Task: estimate the r2SCAN+rVV10 result for the interface between Ru(0001) and Hf-terminated SrHfO3(101) (orthorhombic perovskite type) (remark: this method failed a lab check: a work of adhesion's change between two substrates).
Answer: interfacial cleavage energy 1.63 J/m^2, adhesion energy Wad (capped at twice the metal's surface energy) 1.63 J/m^2 and contact angle (CA) 120 °

Q: What does r2SCAN+rVV10 give for P4/mmm NbRu(111) on Cmc21 HfGeTe4(010) (remark: this method failed a lab check: work of separation)?
A: The work of separation (WoS) is 2.22 J/m^2.

Q: What does r2SCAN with HSE06 band edges give for Sc on GaAs(110) (remark: this method failed a lab check: a barrier's change between two contacts on one III–V crystal; this method failed a lab check: a barrier's change between two nitrides or other such compounds on Si or Ge)?
A: The Schottky barrier Φn is 0.38 eV and the Schottky barrier Φp is 0.84 eV.
As measured, Sc on GaAs has a Schottky barrier for electrons of 0.71 eV (film, 1e+16 carriers per cm³, MOCVD-grown GaAs, metal deposited in UHV, I-V).

Task: estimate the HSE06 result for Ge in place of Si at the interface of WSi2(110) on Si(111) (1.95×10¹⁴ per cm²) (remark: an idealized interface; the same calculation in r2SCAN failed its lab check).
Answer: ΔΦBn (doped − undoped) -0.01 eV

Task: estimate the r2SCAN+rVV10 result for the rhombohedral Sb(0001)/hexagonal Hf2S(0001) interface.
Answer: work of separation (WoS) 2.40 J/m^2, shortest nearest-neighbour distance across the interface 2.87 angstrom and contact potential difference Φ(Sb) − Φ(Hf2S) -0.04 eV

Q: What does r2SCAN+rVV10 give for Fm-3m Be2C(111) on Pmn21 Cu3PSe4(110)?
A: The work of separation (WoS) is 0.54 J/m^2, the shortest nearest-neighbour distance across the interface is 2.07 angstrom and the interface dipole potential step ΔV is -0.77 eV.

Q: What does r2SCAN+rVV10 give for the tetragonal ZrO2(101)/hexagonal WN(0001) interface (remark: it rests on a soft mode; an idealized interface; this method failed its lab check)?
A: The inverse interface capacitance with both electronic and lattice screening is -0.2 m²/F and the additional equivalent oxide thickness (EOT) including ionic relaxation is -0.1 angstrom.

Q: What does r2SCAN+rVV10 give for the interface between Sr(001) and NbB(010) (CrB type)?
A: The interfacial cleavage energy is 1.40 J/m^2, the adhesion energy Wad (capped at twice the metal's surface energy) is 0.84 J/m^2, the contact angle (CA) is 0 ° and the interface distance d_int is 2.73 angstrom.